Crystal; Symmetry; Functional; Remark; Mean electron mass [electron masses]
K2TlPO4; I-42m, tetragonal; HLE16; doubtful; 1.58
Rb2AuBr; R3m, rhombohedral; DFT (r2SCAN); -; 0.41
BeZnPbTe3; Cc, monoclinic; GLLB-SC; -; 0.37
Cd2Pb3S2Te3; R3m; DFT (r2SCAN); doubtful: the gap is so narrow that the bands may be inverted; 0.66
BaY2O4; Fd-3m, cubic; HISS+SOC; -; 0.48
P4SeS; P-1; r2SCAN+D3(BJ); doubtful; 0.25
KLiZnO2; P3m1; DFT (r2SCAN); -; 0.34
MgHg2Te3; P3m1, trigonal; hybrid DFT (HSE06); -; 0.05